Calculated properties

Within optB88-vdW, a neutral lead monovacancy (site 2 of 2) in FeLiO<sub>6</sub>Pb<sub>2</sub> [R3] (40-atom supercell, referenced to the pure elements) (remark: doubtful: it includes the strain energy of another functional's geometry) is found to have a formation energy E<sub>f</sub> of 3.85 eV.

Al substituting for In (14-fold site) in LaY2In3 [P4/mmm] (1 in 12) was studied in BEEF-vdW, where its density of states within about 0.4 eV of the Fermi energy equals 0.676 states/eV per atom.

A neutral indium-on-yttrium antisite in In<sub>3</sub>N<sub>4</sub>Y [Pm-3m] (32-atom supercell, referenced to the pure elements) was studied in DFT (PBEsol), where its formation energy E<sub>f</sub> equals 3.51 eV.

Within HSE06 hybrid DFT, vanadium incorporated on the molybdenum sublattice in CMoTi [I4<sub>1</sub>md] (1 of 10 replaced) is found to have a density of states within about 0.4 eV of the Fermi energy of 0.405 states/eV per atom.

A neutral ruthenium-on-bismuth antisite in Bi<sub>2</sub>RuSc<sub>6</sub> [P-62m] (27 atoms per supercell) was studied in BEEF-vdW, where its density of states within about 0.4 eV of the Fermi energy equals 1.035 states/eV per atom.

Within DD-r2SCANH, Ba<sub>3</sub>MnO<sub>9</sub>Sn<sub>2</sub> [P-3m1] is found to have a calculated largest energy gap near the Fermi level of 2.315 eV, a calculated electronic gap between occupied and empty levels of 2.315 eV and a largest on-site spin moment of 2.763 μ_B.

A (001)-oriented film of Al<sub>12</sub>Cr (thickness ≈ 8 Å, Si substituted for the outermost Al) was studied in HSEsol, where its electron work function equals 4.40 eV.

Within r2SCAN meta-GGA, a neutral Te-on-Sn antisite in La4SnPTe2 [P2/m] (32-atom cell) is found to have a mean outward displacement of first-shell atoms from the defect site of 0.054 Å and a largest atomic shift in the host crystal of 0.070 Å.

Within SCAN+rVV10, phosphorus incorporated on the antimony sublattice in famatinite (Cu<sub>3</sub>S<sub>4</sub>Sb) (1 of 4 replaced) (remark: doubtful: it includes the strain energy of another functional's geometry) is found to have a substitution energy of -0.31 eV.

W2RuNi2Si4 [P3m1] was studied in r2SCAN+rVV10, where its calculated E<sub>g</sub> equals 0.00 eV.

Within WC, Fe<sub>5</sub>GeSi<sub>2</sub> [I4/mmm] (remark: doubtful: it includes the strain energy of another functional's geometry) is found to have a mixing energy relative to Fe<sub>5</sub>Si<sub>3</sub> and Fe<sub>5</sub>Ge<sub>3</sub> in the Im-3m structure of 14.50 meV atom⁻¹.

Within r2SCAN meta-GGA, Ba2Pb4HfO8 [I4/mmm] (remark: doubtful: the cell and its end members may not have kept one structure) is found to have a mixing energy relative to Ba<sub>6</sub>HfO<sub>8</sub> and Pb<sub>6</sub>HfO<sub>8</sub> in the Fm-3m structure of -12.72 meV atom⁻¹.

Within r2SCAN meta-GGA, a neutral barium monovacancy (site 2 of 2) in Ba<sub>2</sub>BiNbO<sub>6</sub> [R3] (30 atoms per supercell) (remark: doubtful) is found to have a total spin moment per cell of 0.418 μ_B and a largest on-site spin moment of 0.069 μ_B.

Al<sub>2</sub>NiSr [R-3m] was studied in r2SCAN meta-GGA, where its density of states within about 0.4 eV of the Fermi energy equals 0.639 states/eV per atom.

Within r2SCAN+rVV10, the (101) facet of AlPb<sub>2</sub>Zr<sub>5</sub> [I4/mcm] (d<sub>slab</sub> = 4.9 Å) is found to have an electron work function of 3.79 eV.

Within optB88-vdW, the (100) facet of CuInPd<sub>2</sub> [I4/mmm] (d<sub>slab</sub> = 10.1 Å) (remark: doubtful) is found to have a density of states within about 0.2 eV of the Fermi energy of 0.375 states/eV per atom.

A neutral P-on-S antisite in a sheet of YZnPS (32-atom cell) was studied in GAM, where its electron work function equals 5.99 eV.

Sc3Pd2Zn3 [P-62m] was studied in HSE06 hybrid DFT, where its calculated E<sub>g</sub> equals 0.00 eV.

A neutral hydrogen interstitial defect in Ba<sub>6</sub>NPd [C2/m] (32-atom supercell, referenced to the pure elements) was studied in DFT (PBEsol), where its formation energy E<sub>f</sub> equals -0.72 eV.

Within r2SCAN+D3(BJ), the (11-20) surface of GeHfO3 [R3m] (8.6 Å film) is found to have a CBM depth below vacuum of 2.65 eV.

Cs2PdH4 [P42/mnm] was studied in PBEsol+DMFT, where its largest paramagnetic-state d-shell local moment at long times equals 0.015 μ_B and its largest unscreened (instantaneous) d-shell local moment equals 0.635 μ_B.

Within r2SCAN+D3(BJ), BiCu [Pmma] is found to have a density of states within about 0.2 eV of the Fermi energy of 0.304 states/eV per atom.

Cd substituting for Al (next to 2 As and 2 P) in Ga2Al2PAs3 [Amm2] (1 in 8) was studied in HSE06 hybrid DFT, where its substitution energy equals 1.98 eV.

A neutral francium monovacancy in Cu<sub>3</sub>FrS<sub>2</sub> [P-3m1] (36-atom supercell, referenced to the pure elements) was studied in r2SCAN meta-GGA, where its formation energy E<sub>f</sub> equals 3.29 eV.

Within r2SCAN meta-GGA, C<sub>2</sub>MoSi [P-4m2] is found to have a cell parameter a of 3.131 Å and a c-axis length of 4.794 Å.

Within PBEsol+DMFT, a (10-10)-oriented film of Ba<sub>2</sub>MnSe<sub>6</sub>Ti (with a thickness of about 12 Å) (remark: not the ground state) is found to have a largest paramagnetic-state d-shell local moment at long times of 2.961 μ_B and a largest unscreened (instantaneous) d-shell local moment of 3.230 μ_B.

Within PET-OMAD-S (machine-learned potential), NbRh5 [Cmmm] (remark: without LO-TO splitting) is found to have a highest optical phonon frequency at Γ of 241 cm^-1.

Within HSE06 hybrid DFT, an atomically thin sheet of BrClZr is found to have a calculated largest energy gap near the Fermi level of 1.046 eV and a calculated electronic gap between occupied and empty levels of 1.046 eV.

Within r2SCAN meta-GGA, a neutral hydrogen interstitial defect in Co<sub>5</sub>Ti<sub>6</sub> [Cmmm] (33 atoms per supercell) (remark: doubtful) is found to have a total spin moment per cell of 8.407 μ_B and a largest on-site spin moment of 1.225 μ_B.

BiMg<sub>2</sub>O<sub>6</sub>Sc [R3] was studied in LC-ωPBE (remark: doubtful), where its calculated largest energy gap near the Fermi level equals 9.532 eV.

An atomically thin sheet of B<sub>2</sub>O<sub>9</sub>S<sub>2</sub> [C2] (number of layers: 3) was studied in DFT-LDA, where its IP equals 9.28 eV.

Within mTASK, barium incorporated on the hafnium sublattice in zircon-type hafnium(IV) silicate (1 of 8 replaced) is found to have a total spin moment per cell of 2.001 μ_B and a largest on-site spin moment of 0.229 μ_B.